orthorhombic La2Ti4PdRh3 [Amm2, orthorhombic]
functional: TPSS
remark: doubtful: it includes the strain energy of another functional's geometry
energy of mixing from LaTi2Rh2 and LaTi2Pd2 in the I4/mmm structure: -9.488 meV/atom